According to r²SCAN, Ir1 La1 Sc1 [P4/nmm, tetragonal] has a volume of 23.8 Å³/atom.